Formula, Space group, System, Method, Remark, Energy relative to the Cmm2 order [meV/atom]
Cu3TaAs2I2, Imm2, -, PBE, doubtful: it includes the strain energy of another functional's geometry, 177.6
ordered HfSn0.5Si0.5O4, "Cmmm, No. 65", -, MACE-MPA-0 (machine-learned potential), -, -13.52
Li3TaSe2Te2, Cm, -, r2SCAN, doubtful: it includes the strain energy of another functional's geometry, -0.008
ordered In0.5Al0.5P0.75Sb0.25, "Amm2, No. 38", ordered Ima2 structure, PW91, doubtful: it includes the strain energy of another functional's geometry, 8.481
ordered Cd0.25Zn0.75S0.5Te0.5, "Cmm2, No. 35", ordered P2 structure, PBE, doubtful: it includes the strain energy of another functional's geometry, -0.086